rMS-RPBEl predicts that La2PtCuP2 (space group P-6m2) has a formation energy of -1.19 eV/atom.